We ran HSE06 ΔSCF on r2SCAN geometries on the metal atom (of those within 4 Å) whose 1s level changes most at an O vacancy (charge +2) in amorphous indium zinc oxide with an atomic In:Zn ratio of 1:1 (remark: not checked against measurements; a learned potential made the glass; some sites include a lasting rearrangement of the glass) and found that its site-to-site variation (1σ) in the Zn 2p core-level shift across the 17 sites where the atom in question is Zn is 0.36 eV.